According to PET-OMat-S (machine-learned potential), neutral N on the C site in W2VCN2 in P-6m2, no. 187 (24-atom host supercell, chemical potentials taken from the elemental phases) has a formation energy of 0.00 eV.
According to SevenNet-0 (machine-learned potential), neutral interstitial O in AgTiF6 in P-1, no. 2 (32-atom host supercell, chemical potentials taken from the elemental phases) has a formation energy of 1.76 eV.